Within HSE12s, the hexagonal Hf<sub>2</sub>Zr<sub>7</sub> (10-10) surface (space group P-62m) (slab thickness = 22.4 Å) (remark: doubtful: it includes the strain energy of another functional's geometry) is found to have a surface energy per unit area of 1.89 J/m2. Within r2SCAN, the tetragonal AgCoHf<sub>4</sub> (101) surface (space group P4/mmm) (slab thickness = 9.1 Å) (remark: doubtful) is found to have a surface energy per unit area of 2.26 J/m2. Within HSE06, the (0001) surface of Au2Ga2Sn (space group P63/mmc) (6.4 Å film) (remark: doubtful: it includes the strain energy of another functional's geometry) is found to have a surface energy per unit area of 0.78 J/m2. Within BEEF-vdW, the tetragonal Mo<sub>4</sub>Ta<sub>5</sub>V (101) surface (space group P4/mmm) (slab thickness = 9.4 Å) (remark: doubtful: it includes the strain energy of another functional's geometry) is found to have a surface energy per unit area of 3.25 J/m2.